HSE predicts that Ba4Hf3O10 (I4/mmm) has a length of lattice vector a of 4.156 angstrom and a cell length c of 30.04 angstrom.
r²SCAN predicts that Hg2S3Se3Zn4 (P1) has a length of lattice vector a of 3.991 angstrom, a unit-cell parameter b of 6.611 angstrom and a cell length c of 10.68 angstrom.